Simulation summary

- (11-20) SrGeF6 surface (space group R-3m), 10.7-Å-thick slab: HSEsol (remark: doubtful: it includes the strain energy of another functional's geometry) surface energy 0.2 J m⁻²
- Au2Cu (space group Pnma), (010) surface, 8.0 Å film: vdW-DF3-opt1 (remark: doubtful: it includes the strain energy of another functional's geometry) surface energy 1.4 J m⁻²